Calculated properties

Calculations on brittle cleavage parallel to the (101) crystallographic plane of tin oxide (SnO2) in P42/mnm (rutile phase, oxygen termination on both faces, cut through a 1.03 Å interlayer gap) with r²SCAN yield a rigid-body separation energy E_sep at a crack opening of 0.15 Å of 0.203 J/m^2, a rigid-body separation energy E_sep at a crack opening of 0.3 Å of 0.649 J/m^2, a rigid-body separation energy E_sep at a crack opening of 0.45 Å of 1.177 J/m^2, a rigid-body separation energy E_sep at a crack opening of 0.6 Å of 1.698 J/m^2, a rigid-body separation energy E_sep at a crack opening of 0.8 Å of 2.310 J/m^2 and a rigid-body separation energy E_sep at a crack opening of 1.05 Å of 2.907 J/m^2.
With r²SCAN, we obtain for cleavage through a sheet of Sn on Cu sites in the (111) plane of Cu in Fm-3m (18.09 Sn per nm² or 1 per primitive cell of the plane, neutral cell, cut between atomic planes 2.06 Å apart) a rigid-body separation energy E_sep at a crack opening of 2.2 Å of 1.083 J/m^2 and an unrelaxed cleavage energy at full separation of 1.294 J/m^2.
With r²SCAN, we obtain for brittle cleavage parallel to the (110) crystallographic plane of lead selenide (PbSe) in Fm-3m (cleavage across an interplanar gap of 2.18 Å, exposing Pb and Se atoms on each side) a rigid-body separation energy E_sep at a crack opening of 1.05 Å of 0.561 J/m^2, a rigid-body separation energy E_sep at a crack opening of 1.4 Å of 0.738 J/m^2, a rigid-body separation energy E_sep at a crack opening of 1.9 Å of 0.909 J/m^2, a rigid-body separation energy E_sep at a crack opening of 2.6 Å of 1.035 J/m^2, a rigid-body separation energy E_sep at a crack opening of 3.6 Å of 1.103 J/m^2 and an unrelaxed cleavage energy at full separation of 1.131 J/m^2.
With r²SCAN, we obtain for brittle cleavage on a (100) plane containing an interstitial helium layer in Mo in Im-3m (2.52 He atoms/nm² (1 per 4 primitive surface cells), charge-neutral supercell, cleaved between atomic layers 1.58 Å apart) (remark: r2SCAN probably overstates the clean faces' magnetism) an unrelaxed cleavage energy at full separation of 5.699 J/m^2.
With r²SCAN, we obtain for cleavage along a (0001) plane doped with Nb at Ru sites in Ru in P63/mmc (3.95 Nb atoms/nm² (1 per 4 primitive surface cells), charge-neutral supercell, cleaved between atomic layers 2.13 Å apart) a rigid-body separation energy E_sep at a crack opening of 0.25 Å of 0.447 J/m^2, a rigid-body separation energy E_sep at a crack opening of 0.45 Å of 1.142 J/m^2, a rigid-body separation energy E_sep at a crack opening of 0.55 Å of 1.519 J/m^2, a rigid-body separation energy E_sep at a crack opening of 0.65 Å of 1.897 J/m^2, a rigid-body separation energy E_sep at a crack opening of 0.9 Å of 2.793 J/m^2 and a rigid-body separation energy E_sep at a crack opening of 1.4 Å of 4.179 J/m^2.
With r²SCAN, we obtain for cleavage along a (10-10) plane doped with P at N sites in gallium nitride (GaN) in P63mc (wurtzite phase, P areal density 1.51 nm⁻², i.e. 1 per 4 in-plane primitive cells, no net charge, cleavage between atomic layers separated by 1.84 Å, mixed Ga/N termination on each side) a rigid-body separation energy E_sep at a crack opening of 0.25 Å of 0.474 J/m^2, a rigid-body separation energy E_sep at a crack opening of 0.45 Å of 1.152 J/m^2, a rigid-body separation energy E_sep at a crack opening of 0.65 Å of 1.850 J/m^2, a rigid-body separation energy E_sep at a crack opening of 0.9 Å of 2.609 J/m^2, a rigid-body separation energy E_sep at a crack opening of 1.4 Å of 3.601 J/m^2 and a rigid-body separation energy E_sep at a crack opening of 2.2 Å of 4.221 J/m^2.
Calculations on brittle cleavage parallel to the (10-11) crystallographic plane of zirconium boride (ZrB2) in P6/mmm (AlB2-type, cut at an interlayer spacing of 1.45 Å, symmetric B termination) with r²SCAN yield a rigid-body separation energy E_sep at a crack opening of 0.15 Å of 0.222 J/m^2, a rigid-body separation energy E_sep at a crack opening of 0.3 Å of 0.747 J/m^2, a rigid-body separation energy E_sep at a crack opening of 0.45 Å of 1.420 J/m^2, a rigid-body separation energy E_sep at a crack opening of 0.53 Å of 1.812 J/m^2, a rigid-body separation energy E_sep at a crack opening of 0.6 Å of 2.147 J/m^2 and a rigid-body separation energy E_sep at a crack opening of 0.8 Å of 3.066 J/m^2.
With r²SCAN, we obtain for cleavage along a (111) plane doped with Zn at Rh sites in Rh in Fm-3m (4.0 Zn atoms/nm² (1 per 4 primitive surface cells), charge-neutral supercell, cleaved between atomic layers 2.19 Å apart) (remark: r2SCAN probably overstates the clean faces' magnetism) a rigid-body separation energy E_sep at a crack opening of 0.25 Å of 0.414 J/m^2, a rigid-body separation energy E_sep at a crack opening of 0.45 Å of 1.032 J/m^2, a rigid-body separation energy E_sep at a crack opening of 0.65 Å of 1.674 J/m^2, a rigid-body separation energy E_sep at a crack opening of 0.9 Å of 2.380 J/m^2, a rigid-body separation energy E_sep at a crack opening of 1.4 Å of 3.363 J/m^2 and a rigid-body separation energy E_sep at a crack opening of 2.2 Å of 4.061 J/m^2.
With r2SCAN+rVV10, we obtain for brittle cleavage parallel to the (010) crystallographic plane of P in Cmce (black-P (A17) type, a < c < b, cut between atomic planes 3.22 Å apart) a rigid-body separation energy E_sep at a crack opening of 1.05 Å of 0.186 J/m^2, a rigid-body separation energy E_sep at a crack opening of 1.4 Å of 0.246 J/m^2, a rigid-body separation energy E_sep at a crack opening of 1.9 Å of 0.308 J/m^2, a rigid-body separation energy E_sep at a crack opening of 2.6 Å of 0.360 J/m^2, a rigid-body separation energy E_sep at a crack opening of 3.6 Å of 0.396 J/m^2 and an unrelaxed cleavage energy at full separation of 0.446 J/m^2.
With r²SCAN, we obtain for brittle cleavage on a (110) plane containing an interstitial hydrogen layer in gallium arsenide (GaAs) in F-43m (cleavage between two atomic planes spaced 2.00 Å, exposing Ga and As on each face, electrically neutral cell, H areal density in the plane 4.4 atoms/nm² or 1 per primitive mesh) (remark: the guests' form in the crystal is probably only metastable) a rigid-body separation energy E_sep at a crack opening of 0.25 Å of 0.140 J/m^2, a rigid-body separation energy E_sep at a crack opening of 0.45 Å of 0.320 J/m^2, a rigid-body separation energy E_sep at a crack opening of 0.65 Å of 0.534 J/m^2, a rigid-body separation energy E_sep at a crack opening of 0.9 Å of 0.757 J/m^2, a rigid-body separation energy E_sep at a crack opening of 1.4 Å of 0.935 J/m^2 and a rigid-body separation energy E_sep at a crack opening of 2.2 Å of 1.020 J/m^2.
With r2SCAN+rVV10, we obtain for cleavage on the (0001) plane of HfSe2 in P-3m1 (1T polytype, cut between atomic planes 3.10 Å apart, with Se outermost on both sides) a rigid-body separation energy E_sep at a crack opening of 1.05 Å of 0.124 J/m^2, a rigid-body separation energy E_sep at a crack opening of 1.4 Å of 0.164 J/m^2, a rigid-body separation energy E_sep at a crack opening of 1.9 Å of 0.206 J/m^2, a rigid-body separation energy E_sep at a crack opening of 2.6 Å of 0.243 J/m^2, a rigid-body separation energy E_sep at a crack opening of 3.6 Å of 0.271 J/m^2 and an unrelaxed cleavage energy at full separation of 0.308 J/m^2.
With r²SCAN, we obtain for brittle cleavage parallel to the (001) crystallographic plane of tantalum phosphide (TaP) in I41md (structure type: NbAs, bulk layer spacing at the cut: 1.90 Å, terminations of the two faces: Ta/P) (remark: r2SCAN probably overstates the clean faces' magnetism) a rigid-body separation energy E_sep at a crack opening of 1.4 Å of 4.090 J/m^2, a rigid-body separation energy E_sep at a crack opening of 1.9 Å of 4.780 J/m^2, a rigid-body separation energy E_sep at a crack opening of 2.6 Å of 5.146 J/m^2, a rigid-body separation energy E_sep at a crack opening of 3.6 Å of 5.304 J/m^2 and an unrelaxed cleavage energy at full separation of 5.382 J/m^2.